{"formula": "Sc3TiAu4", "sg": "P4/mmm, #123", "xc": "DFT-PBEsol", "elastic stiffness coefficient c13 [GPa]": 110.7, "elastic stiffness coefficient c33 [GPa]": 156.2, "elastic stiffness coefficient c44 [GPa]": 55.99, "maximum site-projected spin moment [Bohr magnetons]": 0.657, "Voigt-Reuss-Hill Poisson ratio ν_VRH": 0.357, "aggregate compressional wave velocity VP [km/s]": 4.015}
{"formula": "Cd2AgGaTe4", "sg": "I-42m", "xc": "DFT-PBEsol", "elastic stiffness coefficient c13 [GPa]": 38.62, "elastic stiffness coefficient c33 [GPa]": 57.44, "elastic stiffness coefficient c44 [GPa]": 21.65, "Voigt-Reuss-Hill Poisson ratio ν_VRH": 0.343, "aggregate compressional wave velocity VP [km/s]": 3.340, "transverse elastic wave velocity in the polycrystal [km/s]": 1.633}
{"formula": "BaNi2Si", "sg": "R-3m", "xc": "DFT-PBEsol", "elastic stiffness coefficient c13 [GPa]": 36.50, "elastic stiffness coefficient c33 [GPa]": 121.5, "elastic stiffness coefficient c44 [GPa]": 11.85, "intraband plasma frequency ωp (isotropic average) [eV]": 5.119, "basal-plane Drude plasma energy ħω_p [eV]": 6.036, "c-axis Drude plasma frequency [eV]": 2.397}
{"formula": "Ba2GeI6", "sg": "R-3m", "xc": "HSE06+D3(BJ)", "elastic stiffness coefficient c13 [GPa]": 10.45, "elastic stiffness coefficient c33 [GPa]": 20.94, "elastic stiffness coefficient c44 [GPa]": 7.92, "Voigt-Reuss-Hill Poisson ratio ν_VRH": 0.291}
{"formula": "HfZn2Si", "sg": "P4/mmm, #123", "xc": "DFT-PBEsol", "elastic stiffness coefficient c13 [GPa]": 81.80, "elastic stiffness coefficient c33 [GPa]": 182.0, "elastic stiffness coefficient c44 [GPa]": 75.17, "intraband plasma frequency ωp (isotropic average) [eV]": 6.283, "basal-plane Drude plasma energy ħω_p [eV]": 6.572, "c-axis Drude plasma frequency [eV]": 5.661}
{"formula": "Cd2HgZnS4", "sg": "P3m1, #156", "xc": "AM05", "elastic stiffness coefficient c13 [GPa]": 42.59, "elastic stiffness coefficient c33 [GPa]": 102.4, "elastic stiffness coefficient c44 [GPa]": 16.64, "Voigt-Reuss-Hill Poisson ratio ν_VRH": 0.355, "aggregate compressional wave velocity VP [km/s]": 3.984, "transverse elastic wave velocity in the polycrystal [km/s]": 1.888}
{"formula": "In2Ga3P5", "sg": "R3m, #160", "xc": "DFT-PBEsol", "elastic stiffness coefficient c13 [GPa]": 40.03, "elastic stiffness coefficient c33 [GPa]": 155.3, "elastic stiffness coefficient c44 [GPa]": 36.28, "Voigt-Reuss-Hill Poisson ratio ν_VRH": 0.267, "empirically predicted hardness HV [GPa]": 6.291, "aggregate compressional wave velocity VP [km/s]": 5.429}
{"formula": "Hf2AlC", "sg": "R-3m, #166", "xc": "DFT-PBEsol", "elastic stiffness coefficient c13 [GPa]": 73.19, "elastic stiffness coefficient c33 [GPa]": 249.3, "elastic stiffness coefficient c44 [GPa]": 89.34, "Voigt-Reuss-Hill Poisson ratio ν_VRH": 0.215, "aggregate compressional wave velocity VP [km/s]": 5.172, "transverse elastic wave velocity in the polycrystal [km/s]": 3.117}
{"formula": "Cd6MgS7", "sg": "R3m, #160", "xc": "DFT-PBEsol", "elastic stiffness coefficient c13 [GPa]": 43.14, "elastic stiffness coefficient c33 [GPa]": 95.42, "elastic stiffness coefficient c44 [GPa]": 15.30, "Voigt-Reuss-Hill Poisson ratio ν_VRH": 0.367, "aggregate compressional wave velocity VP [km/s]": 4.333, "transverse elastic wave velocity in the polycrystal [km/s]": 1.983}
{"formula": "Al4P3As", "sg": "P-4m2, #115", "xc": "DFT-PBEsol", "elastic stiffness coefficient c13 [GPa]": 62.93, "elastic stiffness coefficient c33 [GPa]": 122.1, "elastic stiffness coefficient c44 [GPa]": 57.70, "Voigt-Reuss-Hill Poisson ratio ν_VRH": 0.273, "empirically predicted hardness HV [GPa]": 6.703, "aggregate compressional wave velocity VP [km/s]": 7.223}
{"formula": "Ba4Se3Te", "sg": "I4/mmm, #139", "xc": "DFT-PBEsol", "elastic stiffness coefficient c13 [GPa]": 12.35, "elastic stiffness coefficient c33 [GPa]": 89.80, "elastic stiffness coefficient c44 [GPa]": 14.13, "Voigt-Reuss-Hill Poisson ratio ν_VRH": 0.263, "aggregate compressional wave velocity VP [km/s]": 3.582, "transverse elastic wave velocity in the polycrystal [km/s]": 2.033}
{"formula": "Ca4AsSbO", "sg": "I4mm, #107", "xc": "DFT (LDA)", "elastic stiffness coefficient c13 [GPa]": 31.95, "elastic stiffness coefficient c33 [GPa]": 90.26, "elastic stiffness coefficient c44 [GPa]": 35.24, "Voigt-Reuss-Hill Poisson ratio ν_VRH": 0.226, "aggregate compressional wave velocity VP [km/s]": 5.359, "transverse elastic wave velocity in the polycrystal [km/s]": 3.191}